- MoVS<sub>4</sub> (space group R3m): PBEsol+DMFT largest paramagnetic-state d-shell local moment at long times 0.457 μ_B, largest instantaneous d-shell magnetic moment 1.809 μ_B, m*/m<sub>band</sub> 1.439
- LaFeSi (space group P4/nmm): PBEsol+DMFT largest paramagnetic-state d-shell local moment at long times 0.280 μ_B, largest instantaneous d-shell magnetic moment 1.724 μ_B, m*/m<sub>band</sub> 1.234
- Hf<sub>4</sub>ZrMn<sub>5</sub> (space group P4/mmm): PBEsol+DMFT largest paramagnetic-state d-shell local moment at long times 1.698 μ_B, largest instantaneous d-shell magnetic moment 2.551 μ_B, m*/m<sub>band</sub> 2.347
- PtNi2In (space group I-4m2): PBEsol+DMFT largest paramagnetic-state d-shell local moment at long times 0.335 μ_B, largest instantaneous d-shell magnetic moment 1.014 μ_B, m*/m<sub>band</sub> 1.978
- Co3CuAl4 (space group P2/m), +3.6% uniaxial strain along [001]: PBEsol+DMFT largest paramagnetic-state d-shell local moment at long times 0.205 μ_B, largest instantaneous d-shell magnetic moment 1.358 μ_B, m*/m<sub>band</sub> 1.379
- Co3Mn2Al2Ni (space group P-4m2): PBEsol+DMFT largest paramagnetic-state d-shell local moment at long times 3.288 μ_B, largest instantaneous d-shell magnetic moment 3.498 μ_B
- FeCo<sub>2</sub>InN (space group P4/mmm): PBEsol+DMFT largest paramagnetic-state d-shell local moment at long times 1.516 μ_B, largest instantaneous d-shell magnetic moment 2.165 μ_B, m*/m<sub>band</sub> 2.735
- FeAg<sub>3</sub>F<sub>7</sub> (space group Cmmm): PBEsol+DMFT largest paramagnetic-state d-shell local moment at long times 4.818 μ_B, largest instantaneous d-shell magnetic moment 4.835 μ_B